DFT results

We ran r²SCAN on the (01-12) Pd3AuGa4 surface [#146] and found that its surface energy is 1.11 J/m².

When the (211) ZnGa2SiAs4 surface [#121] is calculated with r²SCAN, the surface energy is 0.82 J/m².

When the (021) Ca2Cu2Si surface [#15] is calculated with r²SCAN, the surface energy is 0.87 J/m².

When the (001) surface of Ge5Se7 [C2/m] is calculated with r²SCAN+rVV10, the surface energy is 0.22 J/m².